DFT results

compound & case & method & remark & initial-state O 1s core-level shift (CLS) from the mean O binding energy in the defect-free film [eV] & ΔE$_B$(O 1s, initial state) with respect to the same site in the defect-free cell [eV] \\
\hline
a-InGaZnO$_4$ at a low density of 4.75 g/cm³ & O atom (of a hydroxyl; neighbours Ga at 1.92 Å (which has 4 O), Ga at 1.96 Å (4 O); H at 0.967 Å; 0.97 Å from the defect) at an O vacancy holding two H (charge +2; as one H on metal and a hydroxyl; the missing O was bonded to 2 In and 1 Ga; nearest metals Ga at 1.7 Å, In at 2.0 Å, In at 2.4 Å, Ga at 3.3 Å and Zn at 3.8 Å) & r2SCAN & not checked against measurements; a learned potential made the glass; without the cell's charged background, about 0.2 eV higher per unit of positive charge; with the core hole its sign may differ & 1.52 & 1.90 \\